Relaxed structures from a DFT study of P on Sb's site at the Ga core of the 30° Shockley partial in GaSb (F-43m)

They can include metastable forms and reference structures, such as a clean host or a free molecule. Learned potentials proposed many of the starting structures, and made any amorphous part.

The defect in the dipole's cell (Ga288PSb287), relaxed in r2SCAN:
576
Lattice="23.1983 -21.2788 1.0439 21.9976 21.2788 -0.9209 0 0 17.3492" pbc="T T T"
Sb 13.507 10.205 -0.4
Ga 16.039 11.061 -0.252
Ga 31.076 11.064 -0.314
Sb 18.606 6.64 -0.197
Sb 26.133 6.62 -0.164
Ga 21.118 7.512 -0.162
Ga 28.629 7.497 -0.224
Sb 28.595 10.15 -0.227
Sb 21.086 10.167 -0.177
Ga 23.594 11.045 -0.171
Sb 16.065 13.723 -0.224
Ga 26.092 14.585 -0.165
Sb 23.712 3.083 -0.077
Ga 18.675 3.987 -0.125
Ga 26.207 3.967 -0.106
Sb 23.591 13.702 -0.135
Ga 18.587 14.6 -0.148
Sb 26.116 17.242 -0.086
Sb 18.628 17.258 -0.074
Ga 21.158 18.153 -0.037
Ga 23.834 0.43 0.054
Ga 16.463 0.454 0.06
Ga 29.107 -3.098 0.25
Sb 14.02 -0.479 0.151
Ga 14.039 -3.143 0.306
Sb 31.695 -7.499 0.433
Sb 34.229 -3.88 0.392
Ga 11.61 -6.827 0.501
Ga 34.215 -6.559 0.535
Sb 11.628 -4.213 0.509
Sb 9.079 -7.583 0.64
Ga 6.604 -3.131 0.771
Ga 36.765 -3.049 0.92
Sb 6.648 -0.452 0.932
Ga 4.21 0.48 1.045
Sb 44.585 -0.46 1.175
Ga 42.108 0.443 1.237
Sb 4.564 3.121 1.305
Sb 36.929 -0.403 1.406
Ga 7.12 3.99 1.376
Sb 7.178 6.651 1.48
Ga 37.318 4.05 1.615
Sb 37.356 6.689 1.655
Ga 9.715 7.504 1.692
Sb 12.359 3.05 1.831
Sb 34.833 3.217 1.824
Ga 32.363 7.562 1.797
Sb 32.343 10.201 1.825
Ga 12.254 11.103 1.754
Ga 14.864 3.986 1.947
Sb 14.807 6.647 1.859
Sb 29.894 6.619 1.931
Sb 17.308 10.18 1.931
Sb 10.366 -0.673 2.004
Ga 29.96 3.959 1.995
Sb 22.376 6.625 2.016
Ga 17.329 7.522 1.955
Ga 24.879 7.502 2.006
Sb 24.843 10.156 1.994
Ga 27.343 11.032 1.95
Ga 19.825 11.056 1.987
Sb 19.836 13.714 2.024
Sb 27.331 13.684 1.984
Ga 22.347 14.596 2.044
Sb 32.523 -0.441 2.134
Sb 19.945 3.093 2.069
Sb 27.471 3.082 2.064
Ga 22.448 3.971 2.08
Sb 22.388 17.254 2.127
Ga 24.897 18.15 2.108
Sb 25.141 -0.457 2.211
Ga 20.102 0.444 2.245
Ga 27.634 0.429 2.168
Ga 22.761 -17.268 2.346
Sb 17.612 -0.445 2.291
Ga 12.735 0.441 2.262
Sb 20.257 -18.17 2.378
Sb 22.831 -14.612 2.428
Ga 25.342 -13.726 2.441
Ga 22.834 -6.64 2.441
Sb 22.786 -3.986 2.368
Ga 17.759 -3.099 2.399
Ga 25.294 -3.108 2.369
Ga 17.849 -13.709 2.492
Sb 17.855 -11.059 2.519
Sb 25.368 -11.067 2.473
Ga 20.353 -10.176 2.472
Ga 27.883 -10.187 2.52
Sb 20.332 -7.522 2.456
Sb 27.879 -7.528 2.494
Ga 15.316 -6.66 2.537
Sb 15.276 -4.005 2.484
Sb 30.361 -3.983 2.479
Ga 32.868 -3.056 2.508
Ga 30.395 -6.642 2.576
Ga 10.334 -3.263 2.615
Sb 32.94 -11.095 2.686
Ga 12.851 -10.222 2.66
Sb 12.836 -7.579 2.693
Sb 35.475 -7.498 2.74
Ga 34.811 0.703 2.66
Ga 7.824 -6.714 2.826
Sb 7.837 -4.071 2.887
Ga 38.009 -6.654 2.981
Ga 8.108 0.453 2.993
Sb 38.06 -3.994 3.064
Ga 40.607 -3.128 3.163
Sb 3.044 -0.46 3.216
Ga 0.569 0.453 3.281
Sb 40.886 -0.474 3.396
Ga 38.421 0.393 3.497
Sb 8.43 3.069 3.53
Sb 38.538 3.084 3.73
Ga 36.114 7.557 3.844
Ga 10.997 3.887 3.924
Sb 10.994 6.578 3.894
Ga 33.63 4.169 3.985
Sb 33.592 6.777 3.978
Ga 13.514 7.506 4.006
Sb 13.515 10.185 3.952
Ga 31.094 11.052 4.019
Sb 18.597 6.634 4.142
Ga 28.643 7.502 4.109
Sb 28.602 10.157 4.107
Ga 16.038 11.063 4.09
Sb 16.058 13.728 4.121
Sb 16.149 3.1 4.163
Sb 31.215 3.085 4.158
Ga 18.667 3.978 4.216
Ga 26.213 3.965 4.23
Sb 26.146 6.62 4.17
Ga 21.11 7.511 4.176
Sb 21.084 10.168 4.159
Ga 23.593 11.049 4.165
Sb 23.599 13.708 4.201
Ga 18.582 14.597 4.199
Ga 26.105 14.592 4.17
Sb 26.145 17.253 4.248
Ga 31.283 0.404 4.317
Sb 23.72 3.084 4.257
Sb 18.634 17.254 4.293
Ga 21.152 18.151 4.316
Sb 28.813 -0.458 4.397
Sb 21.402 -0.45 4.399
Ga 23.89 0.433 4.376
Ga 16.293 0.453 4.429
Sb 23.994 -18.162 4.509
Ga 26.516 -17.262 4.525
Ga 21.526 -3.102 4.531
Sb 13.792 -0.473 4.545
Ga 19.02 -17.273 4.568
Sb 19.083 -14.615 4.642
Sb 26.593 -14.605 4.614
Ga 21.583 -13.724 4.606
Sb 21.6 -11.067 4.638
Ga 24.106 -10.183 4.638
Sb 24.091 -7.527 4.62
Ga 26.603 -6.651 4.648
Ga 19.08 -6.642 4.627
Sb 19.03 -3.989 4.563
Sb 26.553 -3.997 4.57
Ga 14.01 -3.123 4.646
Ga 29.059 -3.101 4.613
Ga 29.117 -13.724 4.681
Sb 29.156 -11.06 4.704
Ga 16.607 -10.181 4.7
Sb 16.586 -7.531 4.69
Sb 14.122 -11.088 4.794
Ga 31.681 -10.178 4.827
Sb 31.698 -7.501 4.772
Ga 11.548 -6.653 4.847
Sb 34.244 -3.879 4.775
Ga 34.218 -6.563 4.87
Sb 11.523 -3.981 4.861
Sb 9.072 -7.577 4.977
Ga 6.659 -3.143 5.103
Ga 36.813 -3.08 5.238
Sb 6.911 -0.476 5.21
Ga 34.902 0.699 5.174
Ga 4.41 0.452 5.336
Sb 44.507 -0.46 5.551
Ga 42.031 0.449 5.63
Sb 4.591 3.11 5.632
Sb 37.186 -0.463 5.685
Ga 7.134 3.981 5.694
Sb 7.189 6.646 5.804
Ga 37.346 4.06 5.916
Sb 37.366 6.697 5.99
Ga 9.721 7.503 6.023
Sb 34.877 3.198 6.074
Ga 12.253 11.105 6.092
Sb 12.32 3.031 6.189
Sb 14.794 6.633 6.212
Ga 32.356 7.574 6.18
Sb 32.341 10.21 6.184
Ga 14.845 3.964 6.298
Ga 29.949 3.968 6.312
Sb 22.379 6.624 6.349
Sb 29.887 6.627 6.278
Ga 17.32 7.511 6.295
Ga 24.881 7.5 6.337
Sb 17.305 10.171 6.27
Sb 24.842 10.154 6.328
Ga 19.823 11.049 6.327
Ga 27.342 11.027 6.287
Sb 27.325 13.678 6.326
Sb 32.757 -0.384 6.421
Sb 19.951 3.094 6.402
Sb 27.463 3.083 6.41
Ga 22.452 3.971 6.414
Sb 19.84 13.707 6.362
Ga 22.351 14.595 6.379
Ga 24.906 18.155 6.439
Ga 20.128 0.444 6.539
Sb 22.395 17.252 6.466
Sb 17.646 -0.45 6.559
Sb 25.107 -0.46 6.584
Ga 27.587 0.43 6.56
Sb 20.245 -18.165 6.723
Ga 22.753 -17.265 6.69
Sb 22.782 -3.987 6.719
Ga 17.762 -3.104 6.719
Ga 25.289 -3.11 6.727
Sb 22.826 -14.609 6.769
Ga 17.857 -13.705 6.826
Ga 25.337 -13.717 6.781
Sb 25.369 -11.059 6.811
Ga 20.355 -10.174 6.814
Sb 20.33 -7.521 6.801
Sb 27.89 -7.517 6.833
Ga 22.832 -6.641 6.784
Sb 15.28 -4.01 6.801
Sb 30.383 -3.96 6.816
Ga 12.568 0.425 6.764
Sb 17.857 -11.055 6.86
Ga 27.886 -10.178 6.861
Ga 15.322 -6.664 6.861
Ga 30.41 -6.626 6.914
Ga 32.893 -3.016 6.88
Sb 32.942 -11.096 7.023
Ga 12.852 -10.226 6.961
Sb 12.84 -7.585 6.958
Sb 35.47 -7.497 7.081
Ga 10.304 -3.258 7.139
Ga 7.818 -6.726 7.17
Ga 38 -6.648 7.331
Sb 7.814 -4.086 7.258
Sb 38.041 -3.986 7.43
Ga 40.582 -3.116 7.515
Sb 3.101 -0.453 7.481
Ga 7.936 0.481 7.499
Ga 0.625 0.455 7.563
Sb 10.289 -0.665 7.751
Sb 40.766 -0.453 7.792
Ga 38.282 0.483 7.938
Sb 8.392 3.094 7.887
Sb 38.511 3.141 8.084
Sb 10.983 6.59 8.238
Ga 36.112 7.561 8.181
Ga 10.976 3.902 8.274
Ga 33.642 4.01 8.293
Sb 33.626 6.666 8.302
Sb 13.505 10.21 8.303
Ga 13.503 7.525 8.352
Sb 28.594 10.151 8.446
Ga 16.039 11.058 8.428
Ga 31.076 11.065 8.36
Sb 16.171 3.093 8.498
Sb 31.188 3.095 8.494
Ga 18.675 3.986 8.549
Sb 18.606 6.64 8.478
Sb 26.132 6.62 8.51
Ga 21.118 7.511 8.512
Ga 28.628 7.498 8.451
Sb 21.087 10.167 8.497
Ga 23.594 11.045 8.503
Sb 16.065 13.721 8.455
Sb 23.591 13.702 8.541
Ga 18.586 14.599 8.532
Ga 26.092 14.584 8.509
Ga 31.433 0.443 8.585
Sb 23.712 3.083 8.598
Ga 26.206 3.968 8.571
Sb 26.116 17.241 8.589
Sb 18.625 17.257 8.634
Sb 21.343 -0.45 8.749
Sb 28.928 -0.451 8.702
Ga 23.834 0.43 8.729
Ga 16.463 0.454 8.734
Ga 21.156 18.153 8.655
Sb 24.006 -18.162 8.839
Sb 14.02 -0.479 8.824
Ga 19.018 -17.268 8.915
Ga 26.528 -17.263 8.852
Sb 26.599 -14.606 8.942
Ga 21.581 -13.722 8.947
Sb 19.007 -3.986 8.902
Sb 26.585 -3.984 8.918
Ga 21.502 -3.102 8.869
Sb 19.08 -14.61 8.984
Ga 29.125 -13.733 9.011
Sb 21.605 -11.064 8.977
Sb 29.158 -11.066 9.039
Ga 16.595 -10.185 9.038
Ga 24.112 -10.178 8.978
Sb 16.568 -7.533 9.031
Sb 24.101 -7.521 8.957
Ga 19.063 -6.641 8.966
Ga 26.613 -6.64 8.986
Ga 14.038 -3.143 8.979
Ga 29.108 -3.096 8.966
Sb 14.098 -11.068 9.132
Sb 31.694 -7.498 9.116
Ga 31.68 -10.174 9.162
Ga 11.61 -6.827 9.175
Ga 34.215 -6.563 9.213
Sb 11.628 -4.213 9.182
Sb 34.229 -3.884 9.169
Sb 9.079 -7.582 9.314
Ga 6.604 -3.131 9.446
Ga 36.771 -3.04 9.593
Sb 6.647 -0.452 9.608
Ga 4.21 0.481 9.721
Sb 44.589 -0.459 9.857
Ga 42.113 0.444 9.92
Sb 4.565 3.123 9.981
Sb 36.931 -0.394 10.069
Ga 7.121 3.993 10.051
Sb 7.18 6.656 10.155
Ga 37.319 4.046 10.299
Sb 37.357 6.687 10.333
Ga 9.716 7.509 10.369
Sb 12.36 3.049 10.506
Sb 34.83 3.222 10.493
Sb 14.81 6.644 10.539
Ga 32.362 7.564 10.47
Sb 32.342 10.202 10.499
Ga 12.24 11.14 10.45
Ga 14.866 3.983 10.624
Sb 29.891 6.629 10.609
Ga 17.33 7.521 10.631
Sb 17.31 10.18 10.609
Ga 27.343 11.033 10.624
Sb 10.367 -0.672 10.678
Sb 19.945 3.093 10.743
Sb 27.468 3.084 10.742
Ga 29.953 3.973 10.678
Sb 22.376 6.624 10.69
Ga 24.878 7.502 10.68
Sb 24.844 10.156 10.668
Ga 19.828 11.053 10.663
Sb 19.837 13.711 10.702
Sb 27.332 13.685 10.658
Ga 22.348 14.595 10.721
Sb 32.554 -0.509 10.844
Ga 27.63 0.431 10.85
Ga 22.447 3.971 10.753
Sb 22.393 17.252 10.809
Ga 24.902 18.15 10.786
Sb 25.137 -0.455 10.889
Ga 12.736 0.44 10.937
Ga 20.1 0.444 10.918
Ga 22.762 -17.267 11.024
Sb 22.777 -3.986 11.046
Sb 17.612 -0.447 10.964
Sb 20.258 -18.169 11.058
Sb 22.833 -14.611 11.104
Ga 25.344 -13.723 11.117
Sb 25.371 -11.065 11.149
Ga 20.352 -10.176 11.147
Sb 20.33 -7.523 11.131
Ga 22.832 -6.64 11.116
Ga 17.757 -3.1 11.071
Ga 25.281 -3.107 11.052
Ga 17.849 -13.71 11.169
Sb 17.854 -11.059 11.195
Ga 27.887 -10.183 11.197
Sb 27.881 -7.525 11.171
Ga 15.315 -6.661 11.21
Sb 15.275 -4.006 11.157
Sb 30.412 -3.978 11.192
Ga 12.851 -10.221 11.334
Ga 30.395 -6.633 11.261
Ga 10.336 -3.262 11.289
Ga 34.811 0.712 11.329
Sb 32.94 -11.087 11.362
Sb 12.836 -7.579 11.367
Sb 35.454 -7.444 11.446
Ga 32.978 -3.135 11.389
Ga 7.825 -6.715 11.501
Sb 7.84 -4.071 11.56
Ga 38.001 -6.651 11.652
Ga 8.109 0.454 11.667
Sb 38.001 -3.995 11.76
Ga 40.567 -3.125 11.863
Sb 3.046 -0.46 11.894
Ga 0.573 0.456 11.96
Sb 40.878 -0.474 12.074
Ga 38.402 0.363 12.184
Sb 8.432 3.07 12.205
Sb 38.529 3.064 12.414
Ga 36.113 7.558 12.519
Ga 10.998 3.888 12.598
Sb 10.995 6.58 12.569
Sb 13.515 10.193 12.626
Ga 33.627 4.171 12.656
Sb 33.591 6.778 12.651
Ga 13.513 7.511 12.68
Ga 31.095 11.053 12.694
Sb 16.151 3.095 12.837
Sb 31.215 3.08 12.828
Sb 18.599 6.633 12.817
Sb 26.144 6.622 12.845
Ga 28.639 7.511 12.785
Sb 21.087 10.166 12.834
Sb 28.601 10.163 12.782
Ga 23.595 11.047 12.84
Ga 16.039 11.069 12.764
Sb 16.051 13.734 12.797
Ga 26.107 14.592 12.845
Sb 23.717 3.086 12.932
Ga 18.668 3.976 12.891
Ga 26.209 3.967 12.905
Ga 21.112 7.509 12.851
Sb 23.602 13.705 12.876
Ga 18.577 14.594 12.873
Sb 26.152 17.252 12.922
Ga 23.884 0.435 13.05
Ga 31.289 0.398 12.98
Sb 18.627 17.252 12.968
Ga 21.148 18.153 12.99
Sb 28.816 -0.463 13.07
Sb 21.397 -0.449 13.073
Ga 16.294 0.449 13.103
Sb 23.999 -18.158 13.185
Ga 19.011 -17.281 13.246
Ga 26.521 -17.255 13.201
Sb 19.023 -3.99 13.237
Sb 26.55 -3.997 13.244
Ga 21.516 -3.102 13.206
Sb 13.793 -0.474 13.219
Sb 19.08 -14.621 13.318
Sb 26.601 -14.596 13.289
Ga 21.579 -13.728 13.281
Sb 21.598 -11.069 13.313
Ga 24.104 -10.184 13.313
Sb 24.089 -7.528 13.295
Ga 26.6 -6.651 13.323
Ga 19.078 -6.643 13.301
Ga 14.011 -3.124 13.32
Ga 29.058 -3.109 13.29
Ga 29.127 -13.707 13.356
Sb 29.173 -11.038 13.379
Ga 16.606 -10.181 13.375
Sb 16.584 -7.532 13.365
Sb 31.728 -7.451 13.447
Sb 14.121 -11.087 13.468
Ga 31.704 -10.141 13.502
Ga 11.548 -6.652 13.522
Ga 34.215 -6.358 13.544
Sb 11.523 -3.981 13.535
P 34.23 -3.902 13.476
Sb 9.073 -7.577 13.651
Ga 6.665 -3.144 13.777
Ga 34.902 0.72 13.839
Ga 36.599 -3.155 13.885
Sb 6.914 -0.476 13.885
Ga 4.414 0.454 14.011
Sb 44.503 -0.458 14.226
Sb 37.135 -0.53 14.349
Ga 42.023 0.447 14.306
Sb 4.594 3.112 14.306
Ga 7.136 3.985 14.368
Sb 7.192 6.651 14.478
Ga 37.344 4.063 14.59
Sb 34.875 3.207 14.748
Sb 37.366 6.698 14.665
Ga 9.723 7.509 14.696
Ga 12.245 11.139 14.747
Sb 12.321 3.03 14.863
Sb 14.797 6.627 14.88
Sb 29.885 6.63 14.949
Ga 32.356 7.572 14.856
Sb 17.307 10.172 14.942
Sb 32.341 10.209 14.859
Ga 14.847 3.959 14.97
Ga 29.946 3.972 14.976
Sb 22.379 6.625 15.025
Ga 17.321 7.511 14.968
Ga 24.881 7.501 15.013
Sb 24.843 10.154 15.004
Ga 19.826 11.047 15
Ga 27.342 11.028 14.964
Sb 19.841 13.705 15.033
Sb 27.326 13.679 15.002
Sb 32.775 -0.419 15.055
Sb 19.95 3.093 15.078
Sb 27.461 3.084 15.081
Ga 22.451 3.971 15.09
Ga 22.352 14.593 15.051
Sb 22.403 17.251 15.132
Ga 24.911 18.155 15.109
Sb 17.646 -0.451 15.235
Ga 20.127 0.444 15.215
Ga 27.581 0.431 15.225
Sb 25.102 -0.459 15.254
Sb 20.244 -18.168 15.399
Ga 22.752 -17.265 15.365
Sb 22.826 -14.609 15.443
Sb 22.774 -3.988 15.391
Ga 17.759 -3.105 15.395
Ga 25.277 -3.11 15.393
Ga 32.993 -3.081 15.366
Ga 12.569 0.424 15.439
Ga 17.856 -13.705 15.5
Ga 25.337 -13.716 15.455
Sb 17.856 -11.055 15.535
Sb 25.371 -11.058 15.484
Ga 20.353 -10.174 15.488
Ga 27.889 -10.176 15.535
Sb 20.328 -7.521 15.475
Sb 27.889 -7.516 15.505
Ga 15.321 -6.664 15.536
Ga 22.829 -6.642 15.458
Sb 15.278 -4.01 15.477
Sb 30.429 -3.959 15.46
Ga 12.851 -10.225 15.636
Sb 12.839 -7.584 15.633
Ga 30.405 -6.62 15.582
Sb 32.944 -11.087 15.695
Sb 35.456 -7.448 15.728
Ga 7.819 -6.726 15.845
Ga 10.306 -3.258 15.815
Sb 7.816 -4.086 15.934
Ga 37.992 -6.638 16.009
Sb 37.983 -3.979 16.068
Ga 40.545 -3.113 16.166
Sb 3.102 -0.453 16.153
Ga 0.625 0.455 16.235
Ga 7.937 0.481 16.173
Sb 10.29 -0.665 16.427
Sb 40.746 -0.454 16.46
Ga 38.247 0.458 16.597
Sb 8.392 3.094 16.561
Sb 38.501 3.124 16.752
Ga 10.976 3.902 16.947
Sb 10.984 6.59 16.909
Ga 36.11 7.563 16.854
Ga 33.643 4.006 16.971
Sb 33.626 6.663 16.978
Ga 13.505 7.522 17.011
Sb 31.188 3.089 17.145
Ga 31.428 0.436 17.21
Sb 16.171 3.092 17.173
Sb 28.923 -0.452 17.361
Sb 21.344 -0.45 17.424
Sb 24.008 -18.162 17.512
Ga 26.529 -17.263 17.525
Ga 21.503 -3.102 17.545
Ga 19.008 -17.276 17.587
Sb 26.599 -14.606 17.616
Ga 21.578 -13.725 17.621
Sb 24.1 -7.523 17.631
Ga 19.063 -6.641 17.642
Sb 19.007 -3.986 17.578
Sb 26.585 -3.986 17.568
Sb 19.076 -14.616 17.657
Ga 29.126 -13.733 17.686
Sb 21.603 -11.067 17.651
Sb 29.158 -11.066 17.713
Ga 16.594 -10.185 17.713
Ga 24.11 -10.18 17.651
Sb 16.568 -7.532 17.706
Ga 26.611 -6.642 17.657
Sb 14.097 -11.066 17.806
Ga 31.68 -10.175 17.837
